DFT results

Crystal	System	Theory	Remark	Portion of the band attributable to the stated motion [%]
amorphous SiO₂ surface with 4.1 OH groups per nm²	band of the bend of OH bonded to Si (mixed with the Si-O stretch of OH bonded to Si; motion of the slab's own bonds; the higher in wavenumber of 2 such; one mode per cell) at the reacting site before the step O-H* + SiH2I2 → O-SiH2I* + HI, 1.5 nm² cell	r²SCAN+rVV10	one small patch, and a learned potential made the glass; less sure, as it couples to atoms that were held	61